Task: estimate the GGA-PBEsol result for PdPtRhW (space group No. 99).
Answer: D(E) averaged from about 0.4 eV below to about 0.4 eV above EF 0.810 states/eV per atom

Q: What does PET-OMat-S+D3(BJ) (machine-learned potential) give for HfSe2 (space group No. 166)?
A: The VRH shear modulus G is 13.29 GPa, the polycrystalline Young's modulus (Hill) is 34.36 GPa, the single-crystal elastic constant C11 is 113.2 GPa, the single-crystal elastic constant C12 is 27.04 GPa, the single-crystal elastic constant C13 is 5.99 GPa and the single-crystal elastic constant C33 is 22.20 GPa.